First-principles data

| compound | case | functional | remark | E_vac − EF [eV] |
|---|---|---|---|---|
| ordered W0.25Mo0.75S3 | sheet | DFT-HSE06 | doubtful: this k-mesh is coarse for a metal | 5.52 |
| ZrSnS2Se2 | sheet | DFT-PBEsol | - | 6.14 |
| TaRe2S5Se | sheet, +2.4% uniaxial strain in its plane, at right angles to a shortest lattice vector | DFT-PBE | doubtful | 4.71 |
| VPt2Se6 | sheet | vdW-DF-cx | - | 5.35 |